Simulation summary

* reaction [Al(C₃H₂O₄)(H₂O)₄]⁺ + C₃H₂O₄²⁻ ⇌ [Al(C₃H₂O₄)₂(H₂O)₂]⁻ + 2 H₂O in aqueous solution, ligand, in any protonation state: malonate: DLPNO-CCSD(T)/CBS//B3LYP-D4 plus ωB97M-V/SMD solvation with no outer waters (remark: the same calculation in ωB97M-V/SMD missed its lab check; the method's mean absolute error on like measurements is 9.5 log units) log10 of the binding constant at 25 °C 20.1
* reaction [Sc(H₂O)₇]³⁺ + C₂O₄²⁻ ⇌ [Sc(C₂O₄)(H₂O)₅]⁺ + 2 H₂O in aqueous solution, ligand, in any protonation state: oxalate: LC-ωPBE-D3(BJ)/SMD//B3LYP-D4 with no outer waters (remark: the same calculation in ωB97M-V/SMD missed its lab check; the method's mean absolute error on like measurements is 8.8 log units) log10 of the binding constant at 25 °C 22.0
* the aqueous equilibrium [In(H2O)6]³⁺ + C2H4O7P2⁴⁻ ⇌ [In(C2H5O7P2)(OH)(H2O)3]⁻ + 2 H2O, ligand, in any protonation state: 1-hydroxyethane-1,1-diphosphonate: r²SCAN-D4/SMD//B3LYP-D4 with 12 explicit outer waters (remark: the same calculation in ωB97M-V/SMD missed its lab check; the method's mean absolute error on like measurements is 1.9 log units) log10 of the binding constant at 25 °C 20.1
* conversion of [Sn(NH₃)(H₂O)₅]²⁺ to [Sn(NH₃)₂(H₂O)₂]²⁺ in water with uptake of one NH₃ and loss of 3 H₂O: ωB97M-V/SMD//B3LYP-D4 with 12 explicit outer waters plus a DLPNO-CCSD(T) correction found without them (remark: the same calculation in ωB97M-V/SMD missed its lab check; the method's mean absolute error on like measurements is 2.3 log units) log10 of the binding constant at 25 °C 7.9
* reaction [Ir(H₂O)₆]³⁺ + Cl⁻ ⇌ [IrCl(H₂O)₅]²⁺ + H₂O in aqueous solution: ωB97M-V/C-PCM//B3LYP-D4 with no outer waters (remark: the same calculation in ωB97M-V/SMD missed its lab check; a structure keeps a stray imaginary mode) log10 of the binding constant at 25 °C 19.3
* aqueous equilibrium [Al(H2O)6]³⁺ + C2H4O7P2⁴⁻ ⇌ [Al(C2H5O7P2)(OH)(H2O)3]⁻ + 2 H2O, ligand, in any protonation state: 1-hydroxyethane-1,1-diphosphonate: r²SCAN-D4/SMD//B3LYP-D4 with no outer waters (remark: the same calculation in ωB97M-V/SMD missed its lab check; the method's mean absolute error on like measurements is 8.8 log units) log10 of the binding constant at 25 °C 50.2
* inner-sphere complexation of [Ni(H₂O)₆]²⁺ with Br⁻ in water to give [NiBr(H₂O)₅]⁺ and H₂O: ωB97M-V/C-PCM//B3LYP-D4 with no outer waters (remark: the same calculation in ωB97M-V/SMD missed its lab check) log10 of the binding constant at 25 °C 6.1
* complex formation step Ni(NO₃)₂(H₂O)₄ + NO₃⁻ ⇄ Ni(NO₃)₃(H₂O)₃⁻ + H₂O in aqueous medium, ligand, in any protonation state: nitrate: LC-ωPBE-D3(BJ)/SMD//B3LYP-D4 with no outer waters (remark: the same calculation in ωB97M-V/SMD missed its lab check; the method's mean absolute error on like measurements is 8.8 log units) log10 of the binding constant at 25 °C -0.7